First-principles data

We ran r2SCAN on In2Zn3Ag8 [P2/m] and found that its reflectance (λ = 450 nm) is 77 %, its reflectance (λ = 550 nm) is 78 %, its reflectance (λ = 633 nm) is 79 % and its reflectance (λ = 650 nm) is 79 %.
When NiAs-type TiSe [P63/mmc] is calculated with r2SCAN, the reflectance (λ = 450 nm) is 34 %, the reflectance (λ = 550 nm) is 41 %, the reflectance (λ = 633 nm) is 47 % and the reflectance (λ = 650 nm) is 48 %.
When Cr3B4 [Immm] is calculated with r2SCAN, the reflectance (λ = 450 nm) is 47 %, the reflectance (λ = 550 nm) is 55 %, the reflectance (λ = 633 nm) is 56 % and the reflectance (λ = 650 nm) is 56 %.
We ran r2SCAN+rVV10 on BiGa2Sr [P2_1/m] and found that its reflectance (λ = 450 nm) is 54 %, its reflectance (λ = 550 nm) is 54 %, its reflectance (λ = 633 nm) is 55 % and its reflectance (λ = 650 nm) is 55 %.
When Ga2SrBaSi2 [P-3m1] is calculated with r2SCAN, the reflectance (λ = 450 nm) is 41 %, the reflectance (λ = 550 nm) is 40 %, the reflectance (λ = 633 nm) is 34 % and the reflectance (λ = 650 nm) is 33 %.
We ran r2SCAN on lead antimonate [Fd-3m] and found that its reflectance (λ = 450 nm) is 16 %, its reflectance (λ = 550 nm) is 17 %, its reflectance (λ = 633 nm) is 15 % and its reflectance (λ = 650 nm) is 14 %.
When Nb2CuTe4 [C2/m] is calculated with r2SCAN, the reflectance (λ = 450 nm) is 47 %, the reflectance (λ = 550 nm) is 44 %, the reflectance (λ = 633 nm) is 41 % and the reflectance (λ = 650 nm) is 41 %.
We ran r2SCAN on TiCo2Ga5 [I4/mmm] and found that its reflectance (λ = 450 nm) is 50 %, its reflectance (λ = 550 nm) is 56 %, its reflectance (λ = 633 nm) is 55 % and its reflectance (λ = 650 nm) is 54 %.